Computed values

Crystal  Functional  Remark  Thermodynamic threshold energy at 0 K [eV]
the gas-phase dissociative electron attachment e⁻ + TeH(SiH3) → TeH + SiH3⁻  CCSD(T)//ωB97X-D3(BJ)  not checked against measurements  1.21